Simulation summary

Within vdW-DF3-opt2, rock-salt GaN is found to have a ΔE relative to the WZ phase of 467.9 meV/atom.